DFT results

formula, system, theory, remark, result
"thermal ALD of RuAl on Al-terminated RuAl(100) from Ru(tmm)(CO)3, then Al(CH3CH(CH2)CH3)3", "doses: 10 Pa for 2 s then 100 Pa for 10 s, with 5 s purges, tmm: trimethylenemethane", a mean-field microkinetic model on r²SCAN+rVV10//rev-vdW-DF2 (worse than guessing on published processes), "this model missed its lab check; growth from the precursor alone may be false; the model has no sink for the precursor's carbon, so any that stays limits growth; no growth of RuAl, with solid C favoured; that may be false, as this functional puts deposition too far uphill; the co-reactant alone keeps depositing its own metal", net Al growth per cycle (100 °C) 0.00 atoms/nm²; net Ru growth per cycle (100 °C) 0.00 atoms/nm²; net Al growth per cycle (200 °C) 0.00 atoms/nm²; net Ru growth per cycle (200 °C) 0.00 atoms/nm²
"thermal ALD of RhAl on Al/Rh-terminated RhAl(110) using RhCl3, Al(CH3)3 and H2 in sequence", "doses: 10 Pa for 2 s then 100 Pa for 10 s then 100 Pa for 10 s, with 5 s purges", a mean-field microkinetic model on r²SCAN+rVV10//rev-vdW-DF2 (worse than guessing on published processes), "this model missed its lab check; growth from the precursor alone may be false; saturation is unsure, as dense layers rebuild the surface; unlimited, CVD-like growth from an endless supply of gas", net Al growth per cycle (300 °C) 8.5 atoms/nm²; net Rh growth per cycle (300 °C) 8.5 atoms/nm²; net Al growth per cycle (400 °C) 240 atoms/nm²; net Rh growth per cycle (400 °C) 270 atoms/nm²